Calculated properties

Crystal & Space group & Case & Method & Surface energy σ [J/m^2] & measured \\
\hline
orthorhombic NiNbB & Cmcm, no. 63 & (130) surface, spin polarisation off & DFT-r2SCAN & 3.17 & - \\
hexagonal RhB & - & (10-10) surface & DFT-r2SCAN & 2.57 & - \\
hexagonal Tc3Re5Zr4 & P-6m2, no. 187 & (10-10) surface & DFT-r2SCAN & 2.74 & - \\
cubic RhOsSc2 & Fm-3m, no. 225 & (331) surface & DFT-r2SCAN & 2.27 & - \\
hexagonal ReB2 & P63/mmc, no. 194 & (10-11) surface & DFT-PBE & 3.71 & - \\
cubic CaF2 & - & (331) surface & DFT-r2SCAN & 0.65 & CaF2 (fluorite, Fm-3m): surface energy 0.45 J/m² (controlled cleavage) \\
cubic Mo3V & Fm-3m, no. 225 & (331) surface & DFT-r2SCAN & 3.29 & - \\
chalcopyrite CuGaTe2 & I-42d & (110) surface & DFT-r2SCAN & 0.37 & - \\
L21 Zn2AuAg & - & (111) surface & DFT-r2SCAN & 1.08 & - \\
cubic Os2NbSc & Fm-3m, no. 225 & (111) surface & DFT-r2SCAN & 3.06 & - \\
delta-Al3Pd2 & - & (01-11) surface & DFT-r2SCAN & 1.37 & - \\
tetragonal AlNb4 & I4/mmm, no. 139 & (103) surface & DFT-r2SCAN & 2.35 & - \\